First-principles data

Al6As4O15 in C2/c, #15 by DFT (r2SCAN) => energy above competing phases 31 meV/atom
CoScB4 in Cmmm, #65 by DFT (r2SCAN) => energy above competing phases -38 meV/atom, states at Fermi level 0.26 per eV per atom
K3Na3Ni4O8 in P1 by r2SCAN+U => energy above competing phases 33 meV/atom
Mo3W3Cs2Te3Se3 in P-6, #174 by r2SCAN+rVV10 => energy above competing phases 16 meV/atom
Li4Al3NbO8 in R3m by DFT (r2SCAN) => energy above competing phases 14 meV/atom
BiTlO2 in Pm, #6 by rev-vdW-DF2 => energy above competing phases 75 meV/atom
AlGa2MgLiTe4 in P2_1/c, #14 by r2SCAN+rVV10 => energy above competing phases 26 meV/atom
Rh5TlS8 in C2/m, #12 by DFT (r2SCAN) (remark: with spin-orbit coupling) => energy above competing phases 33 meV/atom
Zn2Sb3As in P21/c by DFT (r2SCAN) => energy above competing phases 29 meV/atom
Mg4VO5 in R-3m by r2SCAN+U => energy above competing phases 0 meV/atom
Bi3PTe2Br2 in R3m by rev-vdW-DF2 (remark: with spin-orbit coupling) => energy above competing phases 58 meV/atom
Pt16Pd4As5Se11 in P1, #1 by DFT (r2SCAN) (remark: with spin-orbit coupling) => energy above competing phases 41 meV/atom
CuP2 in P21/c by DFT (r2SCAN) => energy above competing phases -23 meV/atom
Ni6Li13Ge5O21F3 in Cm, #8 by DFT (r2SCAN) => energy above competing phases 17 meV/atom
GaIn2Mg3As3Se3 in Pmm2, #25 by hybrid DFT (HSE06) => energy above competing phases 47 meV/atom
Ge2Mo2N5 in P6_3/mmc, #194 by DFT (r2SCAN) => energy above competing phases 35 meV/atom, states at Fermi level 0.12 per eV per atom
Li3MgNiO2F3 in P4/nmm by DFT (r2SCAN) => energy above competing phases 30 meV/atom, cohesive energy 4.65 eV/atom
Cu4B9Se9 in P-1, #2 by DFT (r2SCAN) => energy above competing phases 10 meV/atom
Co5Si9P in P-1, #2 by DFT (r2SCAN) => energy above competing phases 15 meV/atom
ZrNb2WO20As4 in P4, #75 by r2SCAN+rVV10 => energy above competing phases 39 meV/atom
PbBiMnO4 in P21/c by r2SCAN+U => energy above competing phases 21 meV/atom
TbB3O6 in Ibam, #72 by DFT (r2SCAN) => energy above competing phases 27 meV/atom
CaDyTiNbO4N2 in Pc by DFT (r2SCAN) => energy above competing phases 40 meV/atom
MgSnO2F2 in Pmma by DFT (r2SCAN) => energy above competing phases 37 meV/atom
ReGe2 in C2/m, #12 by DFT (r2SCAN) (remark: with spin-orbit coupling) => energy above competing phases 55 meV/atom
Ni5SiTe2 in I4/mmm by r2SCAN+rVV10 => energy above competing phases -16 meV/atom, states at Fermi level 0.50 per eV per atom
Ti2ScB6 in P6/mmm, #191 by DFT (r2SCAN) => energy above competing phases 15 meV/atom, cohesive energy 6.63 eV/atom, states at Fermi level 0.20 per eV per atom
Li2HfPt2Au in P4/mmm by DFT (r2SCAN) => energy above competing phases 9 meV/atom, states at Fermi level 0.21 per eV per atom
GaZn2AgSe4 in I-4, #82 by DFT (r2SCAN) => energy above competing phases 21 meV/atom
murdochite (Cu6PbO8) by r2SCAN+U => energy above competing phases 22 meV/atom
Al5Zn in P6_3/mmc, #194 by DFT (r2SCAN) => energy above competing phases 17 meV/atom, cohesive energy 3.22 eV/atom, states at Fermi level 0.31 per eV per atom
BeCuF4 in P2_1/c, #14 by r2SCAN+U+rVV10 => energy above competing phases 30 meV/atom